First-principles data

Formula  Space group  Case  Method  Result
cubic BiNiSc  #216  at the lattice parameters of ScNiSb  MACE-MPA-0 (machine-learned potential)  G_Hill 61.97 GPa; E_Hill 161.6 GPa; second-order elastic constant C11 227.6 GPa; second-order elastic constant C12 92.07 GPa; second-order elastic constant C44 58.37 GPa; VRH Poisson's ratio 0.304
CsCl-type caesium auride  #221  -  DFT (LDA)  G_Hill 9.17 GPa; E_Hill 24.07 GPa; second-order elastic constant C11 27.28 GPa; second-order elastic constant C12 18.49 GPa; second-order elastic constant C44 14.93 GPa
Cd3Zn3S5Se  P3m1  -  MACE-MPA-0 (machine-learned potential)  G_Hill 19.81 GPa; E_Hill 53.09 GPa; second-order elastic constant C11 87.26 GPa; second-order elastic constant C12 38.94 GPa; second-order elastic constant C13 35.44 GPa; second-order elastic constant C33 105.6 GPa
monoclinic ordered Ga0.8Al0.2P0.2As0.8  #8  -  PET-OMat-S+D3(BJ) (machine-learned potential)  G_Hill 40.60 GPa; E_Hill 102.0 GPa